First-principles data

According to PET-OMAD-S (machine-learned potential), HfTi2C2N (P-3m1) (remark: without LO-TO splitting) has a top zone-centre optical mode of 685 cm^-1. According to PBEsol, HfVO4 (R-3m) has a ΔHf of -2.84 eV/atom. According to PBEsol, MnFe2CoGe2 (P3m1) has a ΔHf of -0.21 eV/atom. According to rigid-ion Morse (force field), MgZnO2 (R-3m) (R-3m atomic arrangement with 38% mixed pairs) has an energy difference ΔE with respect to the R-3m arrangement having 25% dissimilar-atom pairs of -0.118 meV per atom. According to LDA, GaAlAsSb (P3m1) (-1% biaxial strain in the (0001) plane) has an a of 4.075 angstrom, a lattice parameter c of 6.820 angstrom, a D_calc of 4.968 g/cm³, a mean distance to the closest neighbouring atom of 2.473 angstrom, a shortest Ga–neighbor distance in the first coordination shell of 2.435 angstrom and a longest Ga–X distance (X = first-shell neighbor) of 2.552 angstrom. At the PET-MAD-S 1.6 (machine-learned potential) level, InScAl2N4 (P3m1) shows a GH of 71.32 GPa, a Hill-averaged Young's modulus of 187.4 GPa, an elastic constant C11 of 278.5 GPa, an elastic constant C12 of 114.0 GPa, an elastic constant C13 of 110.4 GPa and an elastic constant C33 of 284.4 GPa. At the PBE+D3(BJ) level, BiSbTe3 (R3m) (+2.25% uniaxial deformation along [1-100], cell otherwise fixed) shows a ΔE vs. the undeformed cell of 3.641 meV per atom and a uniaxial stress σ (positive in tension) of 1.653 GPa. At the PBE level, HfTi3Si8 (Amm2) (-2% isotropic strain within the (100) plane) shows a N(E) within ~0.4 eV of EF of 0.276 states/eV per atom, a ΔE vs. the undeformed cell of 9.954 meV per atom and an average of the two in-plane principal stresses (tension taken as positive) of -5.342 GPa.